Simulation summary

Q: What does rev-vdW-DF2 give for chlorogermane (Cmc21)?
A: The formation energy is -0.21 eV/atom.

Task: estimate the r²SCAN+rVV10 result for Pt3Bi2Te2 (R-3m).
Answer: formation energy -0.31 eV/atom

Task: estimate the r²SCAN+rVV10 result for Nd3AgSiS7 (P63).
Answer: formation energy -1.78 eV/atom

Task: estimate the rev-vdW-DF2 result for LaGaOI2 (P4/nmm).
Answer: formation energy -1.86 eV/atom

Q: What does r²SCAN+rVV10 give for Cu2AgAu7AlO2 (P3m1)?
A: The formation energy is -0.70 eV/atom.

Task: estimate the r2SCAN result for Li2Ag2Sn (R-3m).
Answer: formation energy -0.26 eV/atom

Task: estimate the r2SCAN result for CaLaInBr6 (P-6).
Answer: formation energy -1.94 eV/atom

Task: estimate the r2SCAN result for Na2BaSnS4 (I-42m).
Answer: formation energy -1.40 eV/atom

Q: What does r2SCAN give for Sn2SbTe2 (Immm)?
A: The formation energy is -0.16 eV/atom.

Q: What does r2SCAN give for KTi3Bi3Te (Fmm2)?
A: The formation energy is -0.51 eV/atom.

Task: estimate the r2SCAN result for Be2ThSe4 (Cccm).
Answer: formation energy -1.31 eV/atom

Task: estimate the r2SCAN result for Li5Au5Zn6In4 (I-4).
Answer: formation energy -0.36 eV/atom

Task: estimate the r²SCAN+rVV10 result for LaTiTaO6 (Cm).
Answer: formation energy -3.49 eV/atom

Task: estimate the r²SCAN+rVV10 result for ScRh3B2 (P6/mmm).
Answer: formation energy -0.70 eV/atom

Q: What does r²SCAN+rVV10 give for CaF2 (Fm-3m)?
A: The formation energy is -4.29 eV/atom.
Experiment gives it a formation enthalpy of -1219.6 kJ/mol.

Task: estimate the r2SCAN result for BaCrS3 (P63/mmc).
Answer: formation energy -1.44 eV/atom